{"compound": "SiMoTa2O8", "space_group": "P-4m2", "method": "PBE", "remark": "doubtful", "DOS near E_F (about ±0.4 eV) [states/eV per atom]": 0.421, "spin polarization near E_F [%]": 15.92}
{"compound": "CaHfCo5Ni5", "space_group": "Cmm2", "system": "-3.6% strain along the [010] axis, no transverse cell relaxation", "method": "LDA", "DOS near E_F (about ±0.4 eV) [states/eV per atom]": 1.361, "spin polarization near E_F [%]": -37.73, "largest atomic spin magnetic moment [Bohr magnetons]": 1.242, "uniaxial stress σ (positive in tension) [GPa]": -11.89}
{"compound": "SrMg2", "space_group": "Fd-3m", "method": "PBE", "DOS near E_F (about ±0.4 eV) [states/eV per atom]": 0.748, "ΔE relative to P63/mmc [meV/atom]": 3.00}
{"compound": "ordered Hf1.5Zr1.5Al3C5", "space_group": "P3m1", "system": "under 5 GPa", "method": "PBEsol", "DOS near E_F (about ±0.4 eV) [states/eV per atom]": 0.089}
{"compound": "ordered Sn1.5Ge1.5As4", "space_group": "R-3m", "method": "PBE", "DOS near E_F (about ±0.4 eV) [states/eV per atom]": 0.593}
{"compound": "ordered Ta0.5Nb0.5Al3", "space_group": "C2/m", "method": "LDA", "DOS near E_F (about ±0.4 eV) [states/eV per atom]": 0.169}
{"compound": "NbTi3O8", "space_group": "Pmm2", "system": "+2.4% equibiaxial strain in (010)", "method": "PW91", "remark": "doubtful", "DOS near E_F (about ±0.4 eV) [states/eV per atom]": 0.329}
{"compound": "MoV3O8", "space_group": "C2/m", "system": "-0.75% equibiaxial strain in (001)", "method": "PBEsol", "DOS near E_F (about ±0.4 eV) [states/eV per atom]": 0.600, "spin polarization near E_F [%]": 31.10, "largest atomic spin magnetic moment [Bohr magnetons]": 0.836}